DFT results

monoclinic Ti3Zr2C2N3 [C2/m, no. 12], hafnium-for-zirconium substitution, with 25% hafnium | TASK | N(E) within ~0.4 eV of EF 0.298 states/eV per atom
tetragonal Co2PtNi(100) surface [I4/mmm, no. 139], t_film = 3.6 Å | r2SCAN+rVV10 | vacuum work function 4.9 eV
tetragonal Mg2Sc2Cu(110) surface [I4/mmm, no. 139], t_film = 6.9 Å | HSE06 | theoretical Eg 0.0 eV
Ta3MoZn8 [P3m1] | LDA | N(E) within ~0.4 eV of EF 0.412 states/eV per atom